Q: What does PET-MAD-S 1.6 (machine-learned potential) give for orthorhombic BiSbSeTe₂ (Imm2, #44)?
A: The formation energy is -0.05 eV per atom.

Q: What does GGA-PBEsol give for hexagonal SiGe (P6₃/mmc, #194)?
A: The density of states within about 0.2 eV of the Fermi level is 0.364 states/eV per atom, the mean Fermi velocity is 11.19 10⁵ m/s, the shear modulus (Hill average) is 27.72 GPa, the Young's modulus (Hill average) is 74.75 GPa and the energy relative to the P-3m1 structure is 244.2 meV/atom.